DFT results

Within r2SCAN+rVV10 shifted to the HSE06 gap, C6H15AgF6N3P (P-1, No. 2) is found to have a 589 nm refractive index along an indicatrix axis inclined at 23° to b of 1.57, a refractive index at 589 nm at 46° to the c axis of 1.58 and an index of refraction at 11° to the a-axis for a wavelength of 589 nm of 1.60. MgTi4O8 (P1, No. 1) was studied in r2SCAN+U shifted to the HSE06 gap, where its 589 nm refractive index along an indicatrix axis inclined at 5° to b equals 1.38, its index of refraction at 14° to the a-axis for a wavelength of 589 nm equals 2.40 and its RI at 589 nm (close to the ab-plane normal) equals 2.73. Within r2SCAN shifted to the HSE06 gap, NaAlSbH (R-3m, No. 166) is found to have a refractive index perpendicular to the c axis at 589 nm of 3.16 and a c-axis refractive index at 589 nm of 2.49. Within r2SCAN+rVV10 shifted to the HSE06 gap, C24H38Br2NiO2P2 (P-1, No. 2) is found to have an index of refraction at 46° to the a-axis for a wavelength of 589 nm of 1.68, a 589 nm refractive index along an indicatrix axis inclined at 19° to b of 1.77 and a refractive index at 589 nm at 28° to the c axis of 1.82. Within r2SCAN+rVV10 shifted to the HSE06 gap, PuSnBr6 (C2/m, No. 12) is found to have a refractive index at 589 nm at 5° to the c axis of 2.11, a refractive index along the b axis at 589 nm of 2.18 and a refractive index at 589 nm nearly normal to the bc plane of 2.21. Within r2SCAN shifted to the HSE06 gap, Tl2U3TiO12 (R-3m, No. 166) is found to have a refractive index perpendicular to the c axis at 589 nm of 2.17 and a c-axis refractive index at 589 nm of 2.20. Within r2SCAN+rVV10 shifted to the HSE06 gap, PtI3 (C2/c) is found to have a refractive index at 589 nm at 22° to the c axis of 3.61, a refractive index along the b axis at 589 nm of 4.04 and an index of refraction at 33° to the a-axis for a wavelength of 589 nm of 3.74. Within r2SCAN shifted to the HSE06 gap, Ca5Ta4O15 (P-3m1, No. 164) is found to have a refractive index perpendicular to the c axis at 589 nm of 2.10 and a c-axis refractive index at 589 nm of 2.03. K2TlUCl6 (C2/m) was studied in r2SCAN+U shifted to the HSE06 gap, where its index of refraction at 20° to the a-axis for a wavelength of 589 nm equals 1.74, its refractive index along the b axis at 589 nm equals 1.75 and its refractive index at 589 nm at 14° to the c axis equals 1.76. Within r2SCAN shifted to the HSE06 gap, SrAgSbS3 (P21/m, No. 11) is found to have a RI at 589 nm (close to the ab-plane normal) of 3.10, an index of refraction at 8° to the a-axis for a wavelength of 589 nm of 3.24 and a refractive index along the b axis at 589 nm of 3.38. Within r2SCAN+rVV10 shifted to the HSE06 gap, InI2Br (P1, No. 1) is found to have a refractive index at 589 nm at 54° to the c axis of 2.31, an index of refraction at 25° to the a-axis for a wavelength of 589 nm of 2.37 and a 589 nm refractive index along an indicatrix axis inclined at 34° to b of 2.39. Within r2SCAN+rVV10 shifted to the HSE06 gap, Cs2CuCl7 (I4/mmm, No. 139) is found to have a refractive index perpendicular to the c axis at 589 nm of 2.82 and a c-axis refractive index at 589 nm of 2.43. RhI3 (R-3, No. 148) was studied in r2SCAN shifted to the HSE06 gap+SOC, where its refractive index perpendicular to the c axis at 589 nm equals 4.09 and its c-axis refractive index at 589 nm equals 3.69. Within r2SCAN+U shifted to the HSE06 gap, Ca2AlMoO6 (P21/c, No. 14) is found to have a refractive index at 589 nm at 45° to the c axis of 1.99, an index of refraction at 11° to the a-axis for a wavelength of 589 nm of 2.07 and a refractive index along the b axis at 589 nm of 2.09. Within r2SCAN shifted to the HSE06 gap, Na3LiSn2O6 (C2/m, No. 12) is found to have a n(589 nm, E ⊥ ab) of 1.78, a refractive index at 589 nm for light polarized along a of 1.81 and a refractive index along the b axis at 589 nm of 1.82. C16H8BrClF3NO (P-1, No. 2) was studied in r2SCAN+rVV10 shifted to the HSE06 gap, where its index of refraction at 19° to the a-axis for a wavelength of 589 nm equals 1.54, its refractive index at 589 nm at 10° to the c axis equals 1.99 and its principal refractive index at 589 nm approximately along b* equals 2.38. KCr5Se8 (C2/m, No. 12) was studied in r2SCAN shifted to the HSE06 gap, where its refractive index at 589 nm at 18° to the c axis equals 2.91, its refractive index along the b axis at 589 nm equals 3.38 and its index of refraction at 34° to the a-axis for a wavelength of 589 nm equals 3.64. C29H35NO6 (P1) was studied in r2SCAN+rVV10 shifted to the HSE06 gap, where its 589 nm refractive index along an indicatrix axis inclined at 42° to b equals 1.63, its index of refraction at 48° to the a-axis for a wavelength of 589 nm equals 1.76 and its refractive index at 589 nm at 22° to the c axis equals 1.80. Within r2SCAN+rVV10 shifted to the HSE06 gap, Rb3CeBi2Se6 (C2/m, No. 12) is found to have a n(589 nm, E ⊥ ab) of 2.39, a refractive index along the b axis at 589 nm of 2.61 and a refractive index at 589 nm for light polarized along a of 2.61. Cs2TaF7 (C2/c) was studied in r2SCAN shifted to the HSE06 gap, where its refractive index at 589 nm at 18° to the c axis equals 1.51, its refractive index along the b axis at 589 nm equals 1.53 and its index of refraction at 60° to the a-axis for a wavelength of 589 nm equals 1.54. Within r2SCAN+rVV10 shifted to the HSE06 gap, C21H16O2S (P1, No. 1) is found to have a 589 nm refractive index along an indicatrix axis inclined at 39° to b of 1.71, a refractive index at 589 nm at 40° to the c axis of 1.92 and an index of refraction at 46° to the a-axis for a wavelength of 589 nm of 1.97. BaZrTe3 (Pnma, No. 62) was studied in r2SCAN shifted to the HSE06 gap+SOC, where its refractive index at 589 nm for light polarized along a equals 3.33, its refractive index along the b axis at 589 nm equals 3.99 and its c-axis refractive index at 589 nm equals 3.59. Within r2SCAN+rVV10 shifted to the HSE06 gap, Tl2TiBr2Cl4 (C2/m, No. 12) is found to have a refractive index at 589 nm at 11° to the c axis of 2.36, a refractive index along the b axis at 589 nm of 2.36 and an index of refraction at 45° to the a-axis for a wavelength of 589 nm of 2.37. Within r2SCAN shifted to the HSE06 gap, NaAgCdS2 (P3m1, No. 156) is found to have a refractive index perpendicular to the c axis at 589 nm of 2.46 and a c-axis refractive index at 589 nm of 2.49. Within r2SCAN+rVV10 shifted to the HSE06 gap, K2YbMgAs2 (P-4m2, No. 115) is found to have a refractive index perpendicular to the c axis at 589 nm of 2.78 and a c-axis refractive index at 589 nm of 2.65. C3H5KN2O5 (Pnnm, No. 58) was studied in r2SCAN+rVV10 shifted to the HSE06 gap, where its refractive index at 589 nm for light polarized along a equals 1.62, its refractive index along the b axis at 589 nm equals 1.77 and its c-axis refractive index at 589 nm equals 1.44. Within r2SCAN+rVV10 shifted to the HSE06 gap, Hg3ZrS2Cl6 (P-3m1, No. 164) is found to have a refractive index perpendicular to the c axis at 589 nm of 2.18 and a c-axis refractive index at 589 nm of 2.11. Within r2SCAN+rVV10 shifted to the HSE06 gap, Tl2Np2HfS6 (C2/m) is found to have a n(589 nm, E ⊥ ab) of 2.73, a 589 nm refractive index along an indicatrix axis inclined at 28° to b of 3.85 and an index of refraction at 28° to the a-axis for a wavelength of 589 nm of 4.18. Mg2AtBr3 (P-3m1, No. 164) was studied in r2SCAN shifted to the HSE06 gap+SOC, where its refractive index perpendicular to the c axis at 589 nm equals 2.01 and its c-axis refractive index at 589 nm equals 1.99. Li2BaGeTeS3 (Cm, No. 8) was studied in r2SCAN+rVV10 shifted to the HSE06 gap, where its refractive index along the b axis at 589 nm equals 2.35, its index of refraction at 18° to the a-axis for a wavelength of 589 nm equals 2.38 and its refractive index at 589 nm at 57° to the c axis equals 2.48. LiGa3I4 (I4/mmm, No. 139) was studied in r2SCAN+rVV10 shifted to the HSE06 gap, where its refractive index perpendicular to the c axis at 589 nm equals 3.23 and its c-axis refractive index at 589 nm equals 3.12. Within r2SCAN+rVV10 shifted to the HSE06 gap, Rb2Li2P2Se6 (C2/m) is found to have a RI at 589 nm (close to the ab-plane normal) of 2.15, an index of refraction at 7° to the a-axis for a wavelength of 589 nm of 2.29 and a refractive index along the b axis at 589 nm of 2.40.